crystal; case; method; remark; result
wurtzite gallium(III) nitride; vacancy on the N sublattice, charge +1; PBEsol (partly with r2SCAN force constants) + T-matrix; "not checked against measurements; the defect's scattering is probably a little low; a charged defect's resonance can depend on the cell's size; a lower structure may have been missed; this charge state may not be the stable one"; lowest phonon resonance frequency (sharp or broad resonance) in the scattering phase shifts 2.5 THz
H ingress at the Si-terminated (021) face of ZrSi2; axes c < a < b, 1.6 H atoms/nm², from its most stable site on the surface to that up to 2.58 Å deep, no tunneling; RPBE + harmonic transition-state theory on rescaled rev-vdW-DF2 geometries and vibrations; not checked against measurements; "log₁₀ rate constant (s⁻¹) at 200 °C 3.4; log₁₀ rate constant (s⁻¹) at 300 °C 5.1; log₁₀ rate constant (s⁻¹) at 400 °C 6.2"
TaCl5 on a Ge(100)-(2×1) slab whose dimers each hold one OH and one H, with all OH on the same side of the row; coverage 0.78 per nm², intact; ωB97M-V//r2SCAN+rVV10; "not checked against measurements; a bond of the surface opens"; E_ads (negative for stable adsorption) -2.16 eV
silicon (100) surface in the 2×1 reconstruction with one hydrogen atom bonded to each dimer atom; "Mn atom (in C5H5Mn; bonded to 5 C, and to Si of the surface) of the adsorbed product of the step Si-H* + MnCp2 → Si-Mn(C5H5)* + CpH, coverage 0.85 per nm²"; r2SCAN ΔSCF on r2SCAN+rVV10 geometries; "its lab check passed, but had no case like this; its calibration, in a metal, may not carry over; the product may have lower forms; less sure, as electrons probably drifted into a level that the hole pulls down; about the mean of a spin-split line; less sure for a transition metal in a compound"; binding energy Eb of the manganese 2p3/2 level with respect to the vacuum level of the surface without adsorbates (calibrated to one measured line) 645.41 eV
bulk diffusion of W in Rh; -; DFT-PBEsol; the same calculation in r2SCAN missed its lab check; Arrhenius activation energy for diffusion, including any point-defect formation term 4.44 eV
a single Nb adatom at a B step (with a triangular microfacet) of Ir(111); -; DFT-PBEsol; the same calculation in r2SCAN+rVV10 missed its lab check on metal adatoms; adsorption energy at the step foot, relative to the free atom (negative = bound) -8.861 eV
the reaction CH3CH(CH3)OH* → CH3C(CH3)OH* + H* on Ru(0001) precovered with 1.3 dmpd per nm²; 1.59 nm² cell, dmpd: 2,4-dimethylpentadienyl; rev-vdW-DF2; "this method missed its lab check on clean surfaces' barriers; the clean surface's cell may differ in width"; transition-state destabilization relative to the clean surface, both energies referenced to the gas (positive = less stable) 0.16 eV
gas-phase proton-transfer reaction TiF2I2 + HF → TiF3I + HI; -; transition-state theory with Eckart tunneling on CCSD(T)//ωB97X-D3(BJ); "the same calculation in ωB97M-V missed its lab check on rates; its basis overbinds saddles with such heavy atoms, so the barrier is probably too low"; "log₁₀[k∞(100 °C)/(cm³ molec⁻¹ s⁻¹)] -18.1; log₁₀[k∞(200 °C)/(cm³ molec⁻¹ s⁻¹)] -17.0; log₁₀[k∞(300 °C)/(cm³ molec⁻¹ s⁻¹)] -16.3; log₁₀[k∞(400 °C)/(cm³ molec⁻¹ s⁻¹)] -15.7"
CdTe (F-43m) with Li on 6.25% of the Cd sites (9.0×10²⁰ cm⁻³); periodic array of neutral dopants, at the undoped r2SCAN+rVV10 lattice, no spin-orbit coupling; TASK on r2SCAN geometries; the same calculation in HSE06 missed its lab check; "theoretical carrier-induced bandgap shift at matched hole density (undoped host, uniform neutralising background) 0.033 eV; optical gap widening in a charged cell of the undoped host with as many holes and a uniform negative background 0.393 eV; conductivity effective mass of the undoped host with an equal hole concentration in jellium 0.646 m0; bare plasma frequency ωp of the pristine host at equal hole density in a uniform neutralising background 1.39 eV"
bare bixbyite In2O3(111); "C atom (bonded to 3 H and N; one of 8 alike) of intact adsorbed Hf(NMe2)4, coverage 0.56 per nm²"; r2SCAN ΔSCF on r2SCAN+rVV10 geometries; its lab check passed, but had no case like this; binding energy Eb of the carbon 1s level with respect to the vacuum level of the surface without adsorbates (calibrated to one measured line) 290.85 eV
β-silicon nitride; Cd replacing Si (CdSi), charge -2; HSE06 (partly with r2SCAN force constants) + T-matrix; "not checked against measurements; the defect's scattering is probably a little low; a charged defect's resonance can depend on the cell's size; this method makes the pure crystal's conductivity far too high"; lowest phonon resonance frequency (sharp or broad resonance) in the scattering phase shifts 2.6 THz
amorphous In-Ga-Zn-O (In:Ga:Zn = 2:3:1); hydroxyl's O at interstitial H (charge +1); r2SCAN with a full core hole; "such values missed their lab check; a learned potential made the glass; some sites aren't minima in HSE06; some sites include a lasting rearrangement of the glass"; "O K-edge XAS onset energy averaged over the 6 sites coordinated by 3 In (at a cross section of 0.25 Mb, broadened by 1 eV, aligned to the experimental ZnO peak) 533.37 eV; O K-edge absorption onset averaged over the 9 sites bonded to 1 In and 1 Ga (0.25 Mb threshold, 1 eV broadening, calibrated to the measured ZnO peak) 533.65 eV; O K-edge absorption onset averaged over the 3 sites bonded to 1 In and 2 Ga (0.25 Mb threshold, 1 eV broadening, calibrated to the measured ZnO peak) 534.13 eV; photon energy at which the O K-edge absorption cross-section rises to 0.25 Mb (mean of the 4 sites where the absorber is bonded to 1 In, 1 Ga and 1 Zn, 1 eV broadening, calibrated on the experimental ZnO peak) 533.62 eV; centre of gravity of the oxygen K-edge absorption spectrum over 528–548 eV, with 1 eV broadening and calibration to the measured peak of ZnO, averaged across 34 sites 539.46 eV; spectral centre of mass of the O K-edge absorption (528 to 548 eV, 1 eV smearing, calibrated using the measured peak of ZnO, minimum among 34 sites) 538.87 eV"